Computed values

- CrPt6Cu5 (space group Immm): r2SCAN meta-GGA Cr-site μ_spin magnitude (incl. SOC) 2.77 μ_B
- CuRhTeO6 (space group C2/c): r2SCAN+U Cu-site μ_spin magnitude (incl. SOC) 0.74 μ_B, Rh-site μ_spin magnitude (incl. SOC) 0.45 μ_B, total ms (with SOC) 1.98 μB per formula unit
- Fr2CuF6 (space group I4/mmm): r2SCAN meta-GGA Cu-site μ_spin magnitude (incl. SOC) 0.52 μ_B, total ms (with SOC) 1.00 μB per formula unit
- NbMoTe4 (space group Pm): r2SCAN+rVV10 Mo-site μ_spin magnitude (incl. SOC) 0.39 μ_B
- Zr5FePb3 (space group P63/mcm): r2SCAN meta-GGA Fe-site μ_spin magnitude (incl. SOC) 2.35 μ_B, total ms (with SOC) 1.01 μB per formula unit
- Ni2IrCu (space group P4/mmm): r2SCAN meta-GGA Ni-site μ_spin magnitude (incl. SOC) 0.63 μ_B, Ir-site μ_spin magnitude (incl. SOC) 0.56 μ_B
- Na2Sr3US6 (space group C2/m): r2SCAN+rVV10 U-site μ_spin magnitude (incl. SOC) 1.80 μ_B
- BaCeCuTeS2 (space group Cmcm): r2SCAN+rVV10 Ce-site μ_spin magnitude (incl. SOC) 1.00 μ_B
- Pu(PO4)F (space group Pnma): r2SCAN meta-GGA Pu-site μ_spin magnitude (incl. SOC) 3.38 μ_B, total ms (with SOC) 3.85 μB per formula unit
- Ac3CoO6 (space group Cmc21): r2SCAN+U Co-site μ_spin magnitude (incl. SOC) 2.79 μ_B, total ms (with SOC) 3.99 μB per formula unit
- Bi3MnS6 (space group P21/m): r2SCAN meta-GGA Mn-site μ_spin magnitude (incl. SOC) 3.64 μ_B
- V12CrSn3 (space group Pmmm): r2SCAN meta-GGA Cr-site μ_spin magnitude (incl. SOC) 1.81 μ_B
- LaYSb (space group I4/mmm): r2SCAN+rVV10 La-site μ_spin magnitude (incl. SOC) 0.31 μ_B, Y-site μ_spin magnitude (incl. SOC) 0.45 μ_B, total ms (with SOC) 1.52 μB per formula unit
- CuMnWO6 (space group P42nm): r2SCAN+U Cu-site μ_spin magnitude (incl. SOC) 0.72 μ_B, Mn-site μ_spin magnitude (incl. SOC) 2.56 μ_B
- ScTa2(P2O7)3 (space group P21/c): r2SCAN meta-GGA Ta-site μ_spin magnitude (incl. SOC) 0.19 μ_B, total ms (with SOC) 0.92 μB per formula unit
- Hf2Co2Ni (space group Immm): r2SCAN meta-GGA Co-site μ_spin magnitude (incl. SOC) 0.72 μ_B, Ni-site μ_spin magnitude (incl. SOC) 0.23 μ_B
- Ca2Ni3IrAs4 (space group P-4m2): r2SCAN meta-GGA Ir-site μ_spin magnitude (incl. SOC) 0.18 μ_B, total ms (with SOC) 0.66 μB per formula unit
- MnSn2S3 (space group Pnma): r2SCAN+rVV10 Mn-site μ_spin magnitude (incl. SOC) 4.07 μ_B
- ZrTiTe3 (space group Cmc21): r2SCAN+rVV10 Zr-site μ_spin magnitude (incl. SOC) 0.27 μ_B, Ti-site μ_spin magnitude (incl. SOC) 1.18 μ_B, total ms (with SOC) 1.95 μB per formula unit
- Rb4TlZn3F12 (space group Im-3m): r2SCAN meta-GGA Tl-site μ_spin magnitude (incl. SOC) 0.18 μ_B
- FePd5Te (space group P4/mmm): r2SCAN meta-GGA Fe-site μ_spin magnitude (incl. SOC) 3.61 μ_B, Pd-site μ_spin magnitude (incl. SOC) 0.17 μ_B
- Sr2InNpS6 (space group P21/c): r2SCAN+rVV10 Np-site μ_spin magnitude (incl. SOC) 2.14 μ_B, total ms (with SOC) 1.90 μB per formula unit
- PbCr5S8 (space group C2/m): r2SCAN meta-GGA Cr-site μ_spin magnitude (incl. SOC) 2.70 μ_B
- RaCeCl4 (space group C2/c): r2SCAN+U Ce-site μ_spin magnitude (incl. SOC) 1.28 μ_B
- UPtIn (space group P-62m): r2SCAN meta-GGA U-site μ_spin magnitude (incl. SOC) 2.20 μ_B
- Cs2Cu2NpTe4 (space group C2/m): r2SCAN+rVV10 Np-site μ_spin magnitude (incl. SOC) 3.20 μ_B
- Tl2CoF4 (space group C2/m): r2SCAN+U Co-site μ_spin magnitude (incl. SOC) 2.62 μ_B
- CrThSe3 (space group Pnma): r2SCAN meta-GGA Cr-site μ_spin magnitude (incl. SOC) 3.46 μ_B, total ms (with SOC) 4.00 μB per formula unit
- Rb2LaPuTe4 (space group P2/m): r2SCAN+rVV10 Pu-site μ_spin magnitude (incl. SOC) 4.80 μ_B, total ms (with SOC) 4.87 μB per formula unit
- Tl2TcBr4Cl2 (space group C2/m): r2SCAN+rVV10 Tc-site μ_spin magnitude (incl. SOC) 2.02 μ_B
- Cs2VI2Cl4 (space group Immm): r2SCAN+U+rVV10 V-site μ_spin magnitude (incl. SOC) 1.04 μ_B, total ms (with SOC) 1.02 μB per formula unit
- PuPtIn (space group P-62m): r2SCAN meta-GGA Pu-site μ_spin magnitude (incl. SOC) 4.68 μ_B